DFT results

formula  symmetry  system  functional  remark  work function Φ [eV]
Rh4NiIn5  P4/mmm  (101) surface, 9.2 Å film  HSE06  -  3.79
PdNiIn2  Fm-3m  (110) surface, 6.8 Å film  r2SCAN  -  4.50
MoNi2Zn  -  (110) film, about 7 Å thick, with W for the outermost Mo  HSE06  -  4.40
inverse Heusler CoMn2Ge(110) slab  F-43m  slab thickness = 6.0 Å  PBEsol  doubtful  4.69
PtRh2Ir(11-20) slab  R-3m  slab thickness = 4.1 Å  vdW-DF-cx  -  4.55
SnZrSe4  Pmn21  2D sheet, 3 monolayers  optB88-vdW  -  6.09
PdMgF6(10-10) slab  R-3  slab thickness = 7.2 Å  PBEsol  -  8.61
Zn2IrMg2(110) slab  C2/c  slab thickness = 8.5 Å  r²SCAN-L  -  3.67
ZrMg(101) slab  P4/nmm  slab thickness = 8.7 Å  LDA  -  3.78
In4Ag(001) slab  I4/m  slab thickness = 7.3 Å  r²SCAN+SOC  doubtful: the cell's symmetry or starting geometry may have kept it from a lower structure  4.19
Zn4La(100) slab  Cmcm  slab thickness = 9.4 Å  r2SCAN  -  3.86
AuCa2Ge2(010) slab  C2/m  slab thickness = 4.4 Å  HSE06  -  3.01
InAgAuPd(100) slab  I-4m2  slab thickness = 10.4 Å  r2SCAN  -  4.39
ZnPt2Rh(100) slab  I4/mmm  slab thickness = 5.8 Å  WC  -  5.16
Sn2Ag2Ba3(010) slab  C2/m  slab thickness = 7.4 Å  AM05  -  1.92
PtHf2Si2(100) slab  P4/mbm  slab thickness = 12.6 Å  HSE06  -  3.57